Calculated properties

Crystal & Symmetry & Case & Method & Result \\
\hline
Ba$_3$ScRu$_2$O$_9$ & P-3m1 & point defect Ca$_{\mathrm{Ba}}$ (site 1 of 2), sublattice concentration 1/6 & OFR2 & density of states N(E) averaged over approximately E$_F$ ± 0.4 eV 0.489 states/eV per atom; net spin magnetic moment per cell 0.006 μB; maximum spin magnetic moment on a single atom 1.320 μB \\
Fe$_4$Co$_4$Ni$_5$ & I4/m & (100) facet, 4.5 Å thick & PBEsol & workfunction 4.48 eV \\
ScInGaAl$_2$N$_5$ & C222$_1$ & - & HSE06 & E$_f$ -1.03 eV per atom \\
CsAu2P & Cmcm & (010) surface, 7.2 Å film & HSE06 & ionization potential (IP) 3.38 eV \\